Simulation summary

Compound & Symmetry & Case & Functional & Remark & Substitution energy [eV] \\
\hline
AgInSe2O8 & C2/m & N substituting for O (site 2 of 3), 1 in 32 & r2SCAN+D3(BJ) & doubtful: it includes the strain energy of another functional's geometry & 4.45 \\
Si$_{11}$C$_{3}$ & Cm, #8 & Si-site As (site 7 of 11), 1 in every 33 substituted & r2SCAN+SOC & doubtful: it includes the strain energy of another functional's geometry & 0.07 \\
ilmenite SnCdO$_{3}$ & - & Cd-site Re, 1 in every 8 substituted & DFT-PBEsol & - & 3.10 \\
Cu$_{4}$KS$_{3}$ & P4/mmm, #123 & K-site Y, 1 in every 4 substituted & DFT-PBEsol & - & -1.12 \\
SrMg2InSn & I4mm & La substituting for Sr, 1 in 9 & DFT-PBEsol & - & 0.00 \\
Y4CuSeS2 & P2/m & Cl substituting for Se, 1 in 4 & DFT-HSE06 & - & 1.05 \\
Zn$_{2}$HgCd$_{4}$S$_{7}$ & Cm, #8 & S-site Sb (site 3 of 7), 1 in every 21 substituted & DFT-HSE06 & doubtful: it includes the strain energy of another functional's geometry & 2.81 \\
CaV2O5 & Pmmn & Ta substituting for V, 1 in 8 & DFT-PBEsol & - & -0.21 \\
wurtz-stannite CdAg$_{2}$SiS$_{4}$ & - & Si-site Ge, 1 in every 4 substituted & DFT-HSE06 & - & 1.02 \\
Ni$_{4}$CaO$_{8}$ & R$\bar{3}$m, #166 & Ni-site Si (site 2 of 2), 1 in every 8 substituted & WC & doubtful: it includes the strain energy of another functional's geometry & -5.57 \\
MoVSe4 & Pmma & Cl substituting for Se (next to 1 Mo and 2 V), 1 in 16 & rVV10 & - & -0.99 \\
antiferrodistortive TiSrO$_{3}$ & - & Ti-site Pt, 1 in every 8 substituted & DFT-PBEsol & - & 8.00 \\